DFT results

Mg$_{2}$ZrPt$_{3}$ [P$\bar{3}$m1], Cd$_{Mg}$ (site 3 of 3), 1 of 12 replaced
functional: vdW-DF2
remark: doubtful: it includes the strain energy of another functional's geometry
ΔE$_{sub}$: 1.4 eV

MoV$_{3}$S$_{8}$ [P1], N$_{S}$ (site 5 of 8), 1 of 16 replaced
functional: LDA
D(E) averaged from about 0.4 eV below to about 0.4 eV above E$_{F}$: 0.524 states/eV per atom
degree of spin polarisation around E$_{F}$: -5.23 %
net spin magnetisation per cell: 2.799 μ_B
highest spin moment of any atom: 0.916 μ_B

Pt$_{2}$PdSe$_{6}$ [P$\bar{3}$1m]
functional: r²SCAN+D3(BJ)
D(E) averaged from about 0.2 eV below to about 0.2 eV above E$_{F}$: 0.236 states/eV per atom

AuCu$_{5}$Sn$_{6}$(11$\bar{2}$0) surface [P$\bar{3}$1m], 10.8 Å slab
functional: HISS
workfunction: 4.5 eV

Fe$_{2}$Rh$_{6}$B [Fm$\bar{3}$m]
functional: PBEsol+DMFT
largest long-lived d-shell local moment in the paramagnetic state: 2.929 μ_B
highest instantaneous on-site magnetic moment of the d electrons: 3.086 μ_B

TaNbC$_{2}$ [P$\bar{1}$], neutral Va$_{Ta}$ (site 2 of 2), pure-element reservoirs, 32-atom supercell
functional: TM
remark: doubtful: it includes the strain energy of another functional's geometry
formation enthalpy: 5.1 eV

Sc$_{3}$Pt$_{2}$Au [P4/mmm], neutral Pt$_{Au}$, pure-element reservoirs, 24-atom supercell
functional: TM
remark: doubtful: it includes the strain energy of another functional's geometry
formation enthalpy: -0.6 eV

Ca$_{5}$Ga$_{2}$Al [Fmmm], In$_{Ga}$, 1 of 8 replaced
functional: SCAN+rVV10
remark: doubtful: it includes the strain energy of another functional's geometry
ΔE$_{sub}$: 0.0 eV

CdHg$_{4}$Se$_{3}$Te$_{2}$ [C2], Bi$_{Se}$ (site 1 of 3), 1 of 9 replaced
functional: r2SCAN
ΔE$_{sub}$: 1.5 eV

RuRh$_{2}$Pt$_{6}$ [C2/m], neutral Va$_{Pt}$ (next to 6 Pt, 5 Rh and 1 Ru), pure-element reservoirs, 36-atom supercell
functional: SCAN+rVV10
remark: doubtful: it includes the strain energy of another functional's geometry
formation enthalpy: 1.4 eV

Fe$_{4}$Pt$_{3}$Cu$_{2}$ [C2/m]
functional: PBEsol
mean bond length at the Cu site for 12-fold coordination: 2.623 angstrom

Ba6Pd2Zn [P-31m], (11-20) surface, 11.8 Å film
functional: HISS
remark: doubtful: it includes the strain energy of another functional's geometry
surface energy γ: 0.4 J/m2